Simulation summary

CrPt4 [P-1], -2.4% biaxial strain in the (100) plane by PBEsol -> magnetic moment 0.0 μB/atom
CoRh6Au [P4/mmm] by r2SCAN (remark: not the ground state) -> magnetic moment 0.0 μB/atom
Hf2MnCo3 [P63/mmc] by HSE06 (remark: not the ground state) -> magnetic moment 1.0 μB/atom
OsInO4 [P21/c] by mTASK -> magnetic moment 0.5 μB/atom